DFT results

Task: estimate the DFT (r2SCAN) result for Zn5Ga16Ge3As24 (#3).
Answer: theoretical energy band gap 0.00 eV